1. Cr2FeRhN in Pmm2: DFT (r2SCAN) electric field gradient (EFG) V_zz at iron nuclei -3.99 ×10²¹ V/m², quadrupole asymmetry parameter for iron 0.34, electric field gradient (EFG) V_zz at rhodium nuclei -3.35 ×10²¹ V/m², quadrupole asymmetry parameter for rhodium 0.24, electric field gradient (EFG) V_zz at nitrogen nuclei 2.92 ×10²¹ V/m², quadrupole asymmetry parameter for nitrogen 0.20
2. GaPd₈ in I4/mmm, no. 139: DFT (r2SCAN) electric field gradient (EFG) V_zz at gallium nuclei 1.49 ×10²¹ V/m², quadrupole asymmetry parameter for gallium 0.00, Ga quadrupolar coupling magnitude 6.15 MHz, max. NQR freq. (Ga) 3.07 MHz